We ran HSE06 on CdBePH (P3m1) and found that its min. optical phonon freq. at Γ (imag. as negative) is 62.33 cm^-1.

When YScCu2Ge2 (P3m1) (on the lattice of YScAu2Ge2) is calculated with r2SCAN, the min. optical phonon freq. at Γ (imag. as negative) is 75.23 cm^-1.

When MoNb4Ta (Cmmm) is calculated with PBEsol, the min. optical phonon freq. at Γ (imag. as negative) is 114.4 cm^-1.

We ran BEEF-vdW on CuAuLa2 (Fm-3m) and found that its min. optical phonon freq. at Γ (imag. as negative) is 60.00 cm^-1.

When Mo3Ta5 (Cmmm) is calculated with SevenNet-0 (machine-learned potential), the min. optical phonon freq. at Γ (imag. as negative) is 62.27 cm^-1.

We ran r2SCAN on Cu2SrF6 (P-31m) (remark: doubtful: the result may have an error that comes from the set-up or the analysis) and found that its min. optical phonon freq. at Γ (imag. as negative) is -1737 cm^-1.

When Mo2IrAl9 (P312) is calculated with PET-MAD-S 1.6 (machine-learned potential), the min. optical phonon freq. at Γ (imag. as negative) is 99.21 cm^-1.

We ran vdW-DF2 on PtBa3N (Pm-3m) and found that its min. optical phonon freq. at Γ (imag. as negative) is -104.6 cm^-1.

We ran MACE-MPA-0 (machine-learned potential) on Ga5P2As3 (Cm) (at 6 GPa) and found that its min. optical phonon freq. at Γ (imag. as negative) is 70.99 cm^-1.

When chalcopyrite SnCdP2 (I-42d) is calculated with PBEsol, the min. optical phonon freq. at Γ (imag. as negative) is 56.17 cm^-1.

We ran PBEsol on Al4Ga3InEu2Ba2 (I4mm) and found that its min. optical phonon freq. at Γ (imag. as negative) is 56.94 cm^-1.

When TiNbGe (I4/mmm) (lattice fixed to that of HfTiGe) is calculated with PBEsol, the min. optical phonon freq. at Γ (imag. as negative) is 90.89 cm^-1.

We ran rVV10 on SnSeTe (P-3m1) ((0001) plane strained biaxially by -1.5%) and found that its min. optical phonon freq. at Γ (imag. as negative) is 29.60 cm^-1.

We ran HSE06+D3(BJ) on CdAsSe3 (R-3) and found that its min. optical phonon freq. at Γ (imag. as negative) is 29.08 cm^-1.

When Sn2HfSiO8 (Cmmm) is calculated with PET-OMAD-S (machine-learned potential), the min. optical phonon freq. at Γ (imag. as negative) is 39.73 cm^-1.

We ran PBEsol on HfSi3CGe3 (Pmm2) and found that its min. optical phonon freq. at Γ (imag. as negative) is -45.14 cm^-1.

When C11b AlCr2 (I4/mmm) (uniaxial strain ε = -2% along [100]) is calculated with HSE12, the min. optical phonon freq. at Γ (imag. as negative) is 281.8 cm^-1.

We ran optB86b-vdW on zinc-blende GaSb (F-43m) (+2% biaxial strain in the (001) plane, other dimensions held) and found that its min. optical phonon freq. at Γ (imag. as negative) is 204.3 cm^-1.

When AlInHf2 (I-4m2) is calculated with MACE-MPA-0 (machine-learned potential), the min. optical phonon freq. at Γ (imag. as negative) is 67.90 cm^-1.

We ran HSE06+D3(BJ) on Mo2W2S7Se (P3m1) ((0001) plane strained biaxially by -1.5%) and found that its min. optical phonon freq. at Γ (imag. as negative) is 24.91 cm^-1.

We ran PET-MAD-S 1.6 (machine-learned potential) on SnAu2BaSe4 (I222) and found that its min. optical phonon freq. at Γ (imag. as negative) is 23.58 cm^-1, its orientation-averaged phonon thermal conductivity at 300 K is 0.678 W/(m K) and its average lattice thermal conductivity of the isotopically pure crystal at 300 K is 0.680 W/(m K).

When RbMgCl3 (Pm-3m) (+1% biaxial strain in the (110) plane) is calculated with HSE06, the min. optical phonon freq. at Γ (imag. as negative) is 61.90 cm^-1.

We ran MACE-MPA-0 (machine-learned potential) on Pb2SnZnS4 (Pm) (remark: doubtful: it relaxed to a cell whose proportions differ from the given one's by over 8%) and found that its min. optical phonon freq. at Γ (imag. as negative) is 20.32 cm^-1.

When Zn2Be2STe3 (Pm) is calculated with PBEsol, the min. optical phonon freq. at Γ (imag. as negative) is 50.50 cm^-1.

When InTl4Br3I2 (C2/m) is calculated with PBEsol, the min. optical phonon freq. at Γ (imag. as negative) is 19.32 cm^-1, the orientationally averaged electronic relative permittivity ε_r,∞ is 6.046 and the isotropically averaged refractive index n(λ → ∞) is 2.459.

When Ca2PCl (R-3m) is calculated with PET-OMat-S (machine-learned potential), the min. optical phonon freq. at Γ (imag. as negative) is 79.07 cm^-1, the orientation-averaged phonon thermal conductivity at 300 K is 2.070 W/(m K), the lattice thermal conductivity perpendicular to the c axis at 300 K is 2.452 W/(m K), the κ_L,c(300 K) is 1.306 W/(m K) and the average lattice thermal conductivity of the isotopically pure crystal at 300 K is 2.097 W/(m K).

We ran HSE12s on Ga4MgAgLa (P4/mmm) and found that its min. optical phonon freq. at Γ (imag. as negative) is 49.69 cm^-1.

We ran PBEsol on SnPt2Ca2 (Immm) and found that its min. optical phonon freq. at Γ (imag. as negative) is 71.62 cm^-1, its EPC constant λ is 0.398 and its electronic mean free path at T = 300 K is 7.615 nm.

When GaIn3As4 (P-4m2) is calculated with r2SCAN, the min. optical phonon freq. at Γ (imag. as negative) is 48.90 cm^-1.

We ran r2SCAN on TlSe-type GaInTe2 (I4/mcm) (external pressure of 1 GPa) (remark: doubtful) and found that its min. optical phonon freq. at Γ (imag. as negative) is -36.57 cm^-1.

We ran r2SCAN on Pb2AsI (R-3m) and found that its min. optical phonon freq. at Γ (imag. as negative) is 43.49 cm^-1.

When Zn3CdSe4 (R3m) ((11-20) plane strained biaxially by -1.2%) is calculated with r2SCAN, the min. optical phonon freq. at Γ (imag. as negative) is 32.21 cm^-1.